DFT-r2SCAN predicts that As1 Cu1 Ra4 S3 (P4/nmm) has a bulk modulus of 40 GPa.